Calculated properties

PBE0-D3(BJ)//ωB97X-D3(BJ) predicts that gaseous Ir(OMe) (name: methoxoiridium) (remark: not checked against measurements; a ground state's spin is unsure) has an adiabatic electron affinity of 1.29 eV. r2SCAN+rVV10 gives a surface N atom (bonded to 2 H and Si, and to Hf of the adsorbate; 0.1 Å above the adsorbate-free surface's top heavy atom) beside reacted HfI4 (split into HfI3 (on N) and I (on Si)) on a-Si3N4 surface at coverages of 4.3 nm⁻² for NH2 and 4.3 nm⁻² for NH (surface coverage 0.86 nm⁻²) (remark: one small patch, and a learned potential made the glass; the surface is metastable, as it has a lower form; other products may be lower) a N-H bond length (min) of 1.01 Å, a maximum bond distance r_max(N–H) of 1.02 Å, an interatomic distance between bonded N and Si atoms of 1.76 Å and an interatomic distance of the N-Hf bond (substrate to adsorbate) of 2.34 Å. DD-r2SCAN predicts that Ga on C's site in C (space group Fd-3m) (in its lowest form at each charge) has a minimum eigenvalue of the elastic dipole tensor P(q = +1), electron chemical potential at the VBM (positive for a defect that expands the host) of 28.2 eV, a middle of the three eigenvalues of the elastic dipole P, charge state q = +1, Fermi level pinned at the VBM, P > 0 for expansion of 28.2 eV and a largest eigenvalue of the defect force-dipole tensor at charge +1, with the Fermi level at the valence band edge (positive when the defect expands the lattice) of 38.1 eV. r2SCAN+rVV10 predicts that the reaction [C4H9O3P]H* + Hf(NMe2)4 → [C4H9O3P]Hf(NMe2)3* + HNMe2 (Hf(NMe2)4 = tetrakis(dimethylamido)hafnium) at a full inhibitor layer of butylphosphonic acid (bound by BuPO3H2 + OH* → PC4H10O3* + H2O; 4.7 per nm²) on a-Ta2O5 slab with 4.7 surface OH per nm² (1.27 nm² supercell) (remark: an unconfirmed saddle; one patch of a glass that a learned potential made; the slab has a lower form) has a net Bader charge of the reacting O atom at the TS of -1.49 e, a net Bader charge of the reacting H atom at the TS of 0.58 e, a net Bader charge of the reacting Hf atom at the TS of 2.40 e and a net Bader charge of the reacting N atom at the TS of -1.24 e. ωB97M-V//ωB97X-D3(BJ) gives the vapor-phase elimination of atomic F from BF(NH3) to give B(NH3) (remark: not checked against measurements) a D_0 of 7.39 eV. LAK on r2SCAN geometries gives an O vacancy (charge +1; the missing O was bonded to 3 In and 1 Zn; nearest metals Zn at 1.9 Å, In at 2.1 Å, In at 2.6 Å, In at 2.6 Å and In at 3.2 Å) in amorphous In-Ga-Zn oxide (In:Ga:Zn = 2:1:3) (remark: not checked against measurements; a learned potential made the glass; it may ionize in a larger cell; this form is never the stable one in HSE06) a square root of the second central moment of the full EPR spectrum due to In, Ga and H hyperfine interactions of 126.1 mT, an overall ESR hyperfine broadening from In, Ga and H nuclei (standard deviation σ, single dominant nucleus excluded) of 8.9 mT and an effective fraction of the ~160-atom cell over which the spin is delocalised (participation ratio) of 0.057. DD-RSH-CAM predicts that Bi on Al's site in CuAu-ordered GaAlAs2 (space group P-4m2) (an ordered alloy) (remark: a further charge may be stable) has a maximum stable charge state of 2 e and a lowest thermodynamically stable charge state of 0.00 e. rev-vdW-DF2 predicts that adsorbed CH3CCHCH on the Si-terminated (011) facet of PtSi (axes chosen so that b < a < c) has a closest C(ads)–Si(surf) contact of 1.87 Å, a closest C(ads)–Pt(surf) contact of 2.27 Å, an intra-adsorbate C–H bond length of 1.10 Å and a max. C-C bond length (adsorbate) of 1.50 Å. r2SCAN+rVV10 gives a Pca2_1 HfO2 (010) slab in vacuum (12 cation layers) (polar axis along c, clean surfaces) (remark: not checked against measurements) a surface stress fxx (x along the 5.04 Å cell edge, tensile > 0) of -2.17 N/m, a surface stress τ transverse to the 5.04 Å unit-cell edge (τ > 0 tensile) of 1.20 N/m and an absolute value of the shear surface stress τxy with x parallel to the 5.04 Å lattice vector of 0.00 N/m. RPBE//rev-vdW-DF2 gives the CH3CC(O)CHC/Ru(0001) adsorption system (remark: the same calculation in rev-vdW-DF2 missed its lab check) a formation energy taking CH4(g), H2O(g) and H2(g) as reference states of 6.66 eV. transition-state theory on r2SCAN+rVV10 predicts that MoO2Cl2 adsorbed on a full inhibitor layer of dichlorodimethylsilane (bound by SiMe2Cl2 + H* → SiC2H6Cl* + HCl; 2.8 per nm²) on a-SiO2 slab with 4.1 surface OH per nm² (1.45 nm² supercell, gas pressure 10 Pa) (remark: not checked against measurements; one patch of a glass that a learned potential made; the slab has a lower form; with estimated vibrations) has a log10 of the equilibrium site occupancy (fraction of sites) by the intact molecule at 400 °C, neglecting reactions of -10.0. r2SCAN predicts that As on the N site (As_N) in wurtzite GaN has a net atomic charge of As from Bader analysis, defect charge state +2 of -0.68 e, a net atomic charge of As from Bader analysis, defect charge state +1 of -0.80 e and a net atomic charge of As from Bader analysis, defect charge state 0 of -1.02 e. rev-vdW-DF2 on r2SCAN+rVV10 geometries gives the reaction Si-O + H2O → Si-OH + H-O of one molecule with one Si-O bond in amorphous Na2Si2O5 (mean over 3 typical bonds) (remark: barely checked against measurements; a learned potential made the glass; probably about 0.2 eV too low, to judge by coupled cluster on molecules; the search is unsure in glasses with a metal; at some sites the attacked bond doesn't fully break; includes the molecule's move from another atom, where it may react more easily; at some sites a higher saddle may lie on the way) an activation energy relative to the molecule's lowest-energy state next to the bond of 1.44 eV. r2SCAN predicts that an In atom (bonded to 5 O; to 6 O without the defect; 2.45 Å from the defect) at an O vacancy (charge 0; the missing O was bonded to 3 In and 1 Ga; nearest metals In at 1.9 Å, In at 2.0 Å, In at 2.5 Å, Ga at 2.5 Å and Ga at 2.9 Å) in amorphous InGaZnO4 (remark: not checked against measurements; a learned potential made the glass; with the core hole its sign may differ) has an In 1s binding energy shift without final-state effects, relative to the In average in the defect-free film of -0.24 eV and an initial-state indium 1s core-electron binding energy minus that of the same atom without the defect of -0.03 eV. ωB97X-D3(BJ) gives gaseous POBr2⁻ (singlet, anion of: dibromooxophosphorus) a Hirshfeld atomic charge of P of 0.15 e, a Hirshfeld atomic charge of O of -0.43 e and a Hirshfeld net atomic charge on each bromine of -0.36 e. r2SCAN + T-matrix and Boltzmann transport predicts that Sn on the Al site (Sn_Al) in zincblende AlP (space group #216) (defects of charge +1, ignoring scattering from mobile carriers) (remark: this method missed its lab check on dopants that give free carriers; the defect's scattering is probably a little low) has a defect concentration for a 10% reduction in lattice thermal conductivity at 300 K of 3.4e+18 cm⁻³ and a defect concentration for a 50% reduction in lattice thermal conductivity at 300 K of 7e+19 cm⁻³. PBEsol predicts that a stack of orthorhombic Hf0.5Zr0.5O2 between TiN(111) electrodes with 5.6 more O per nm² (remark: one small model of the interface) has a number of electrons gained by the electrode per unit interface area from Bader analysis of -9.42 per nm². r2SCAN gives cleavage on the (211) plane of TiN (space group #225) (cleavage across an interplanar gap of 0.86 Å, exposing Ti and N atoms on each side) (remark: r2SCAN probably overstates the clean faces' magnetism) a max. atomic magnetic moment (rigid opening displacement δ = 1.4 Å) of 0.28 μB, a max. atomic magnetic moment (rigid opening displacement δ = 1.9 Å) of 0.53 μB, a max. atomic magnetic moment (rigid opening displacement δ = 2.6 Å) of 0.58 μB, a max. atomic magnetic moment (rigid opening displacement δ = 3.6 Å) of 0.59 μB and a largest magnetic moment on any atom after complete rigid separation of 0.60 μB. ωB97M-V/C-PCM//B3LYP-D4 predicts that the aqueous cleavage of the Si-N bond of Si(NH2)3-NH2 (a cluster model of silicon nitride) by H3PO4 with H3O⁺ (3 further explicit waters, etchant at 1 mol/L, its parts already together, associative path) (remark: this method missed its lab check) has a Gibbs energy of the third activated complex (Si-O bond forming) minus the summed Gibbs energies of the individual reactants at 25 °C of -92.1 kJ mol⁻¹, a G(INT4, adduct) − G(separated reactants) at 25 °C of -144.0 kJ mol⁻¹, a Gibbs free energy of the fifth intermediate (adduct) relative to the separated reactants at 25 °C of -138.3 kJ mol⁻¹, a free energy of the sixth intermediate, an adduct, with respect to the isolated reactants at 25 °C of -191.4 kJ mol⁻¹, a Gibbs energy change from the separated reactants to the fifth transition state (Si–N bond rupture) at 25 °C of -125.3 kJ mol⁻¹ and a ΔGPC relative to isolated reactants (T = 25 °C) of -192.5 kJ mol⁻¹. r2SCAN+rVV10 gives an O atom (bonded to Mo, and to 3 W of the surface) of intact adsorbed MoO2Cl2 on bare (110)-oriented tungsten surface (surface coverage 0.88 nm⁻²) (remark: partly dissociated, with a bond stretched by over 18%; at best metastable, as a reacted form is lower) an interatomic distance between bonded O and Mo atoms of 2.11 Å, a closest O–W contact distance to the surface of 2.08 Å, a maximum O–W bond distance to the substrate of 2.20 Å and a vertical distance above the highest heavy atom of the adsorbate-free surface of 1.4 Å. r2SCAN on HSE06 geometries gives Mg on the Al site (Mg_Al) in α-Al2O3 (space group #167) (charge 0, spin 1/2, about C1 symmetry, nucleus: O with 3 Al at 1.87 to 2.05 Å and 1 Mg at 2.34 Å, with the most spin) a ¹⁷O quadrupolar coupling constant CQ of -9.29 MHz and a Voronoi spin population of the atom of 0.575 electrons. scalar-relativistic r2SCAN predicts that the Br + Te system (two neutral atoms in free space) (energetically most favorable electronic state identified) has an energy spacing of the two most stable electronic configurations identified at an interatomic distance of 0.3 Å of 0.52 eV, an energy spacing of the two most stable electronic configurations identified at an interatomic distance of 0.35 Å of 0.82 eV, an energy spacing of the two most stable electronic configurations identified at an interatomic distance of 0.4 Å of 0.56 eV, an energy spacing of the two most stable electronic configurations identified at an interatomic distance of 0.5 Å of 0.57 eV, an energy spacing of the two most stable electronic configurations identified at an interatomic distance of 0.6 Å of 0.35 eV and an energy spacing of the two most stable electronic configurations identified at an interatomic distance of 0.7 Å of 0.13 eV. r2SCAN+rVV10 gives a single Cu adatom at a B-type step on Cu(111) with Al in every other edge site (remark: the added element's arrangement is assumed) a step-foot site energy referenced to the terrace of -0.689 eV. LAK + Landauer transport predicts that the Σ5 (001) twist grain boundary in fcc Rh (remark: the same calculation in r2SCAN missed its lab check) has a resistance–area product (RA) of 0.375 fΩ m², an average electron reflection coefficient of 47.3 % and a Landauer conductance per unit area of 1.263 ×10¹⁵ S/m². r2SCAN+rVV10//rev-vdW-DF2 gives the CH2C/Ni(111) adsorption system (remark: the same calculation in rev-vdW-DF2 missed its lab check) an E_f (vs. CH4(g), H2(g)) of 2.31 eV. r2SCAN-D4//PBE0-D3(BJ) gives the gas-phase reaction Cu(nacnac)(PMe3) → Cu(nacnac) + PMe3 (nacnac: N,N'-dimethyl-2,4-pentanediiminato) (remark: this method missed its lab check) a bond dissociation enthalpy, ΔH_298 of 160.9 kJ mol⁻¹. HSE06 on r2SCAN geometries predicts that an O atom (bonded to 2 Ga and 2 Zn; 3.08 Å from the defect) at an O vacancy holding one H (charge +1; as H on metal; the missing O was bonded to 1 Ga and 3 Zn; nearest metals Zn at 1.5 Å, Zn at 2.1 Å, Zn at 2.1 Å, Ga at 2.4 Å and Zn at 3.4 Å) in a-GaZnO (Ga:Zn = 1:5) (remark: such values missed their lab check; a learned potential made the glass; the sign means little, as η is near 1) has a ¹⁷O QCC (C_Q) of -2.70 MHz. PBE0-D3(BJ) gives the gas-phase reaction InMe2(OiPr) + HF → InMe2F + iPrOH (remark: not checked against measurements) a reaction enthalpy at 298 K of -43.9 kJ mol⁻¹ and a ΔrS(298 K, 1 bar) of 32 J/(mol K). RPBE//rev-vdW-DF2 predicts that the reaction Mo(PhEt)2(g) → Mo(s) + 3/2 cyclo[C(CHCH2)CHCHCHCHCH](g) + 2 C2H4(g) (PhEt: ethylbenzene) (remark: this method missed its lab check, putting depositions too far uphill) has an electronic energy of reaction of 0.77 eV, a ΔrG at 200 °C, pi = 1 bar for every gas of -1.61 eV, a ΔrG at 300 °C, pi = 1 bar for every gas of -2.07 eV and a ΔrG at 400 °C, pi = 1 bar for every gas of -2.53 eV. r2SCAN+rVV10 gives Te-doped m-HfO2 (P21/c), 6.25 cat% Te (stress-free, Hf30Te2O64 SQS supercell, one configuration) a β of 99.2 deg and a cell volume normalized per cation site of 34.70 Å^3. PBEsol on r2SCAN+rVV10 geometries gives rutile-type TiO2 with 1 Al on the Ti sublattice and 1 F on the O sublattice per 8-formula-unit cell (film orientation: (110), biaxial strain: 0%, space group: Cm, configuration: lowest in energy found, axes: ideal rutile cell with a ≤ b) (remark: not checked against measurements) an average oxygen Born charge along a of -2.83 e, a site-averaged b-axis Born effective charge of oxygen of -2.83 e, a mean Born effective charge Z*cc of O of -3.37 e, an average fluorine Born charge along a of -1.57 e, a site-averaged b-axis Born effective charge of fluorine of -1.57 e and a mean Born effective charge Z*cc of F of -1.69 e. HSE06+rVV10 on r2SCAN+rVV10 geometries gives one Au atom on a free-standing 1H-WS2 sheet with an isolated W vacancy (adsorption site, 80-atom periodic sheet) a top filled electronic level, measured from the vacuum level on the side where the atom sits of -5.61 eV and an absolute LUMO level on the vacuum scale, atom side of -4.72 eV.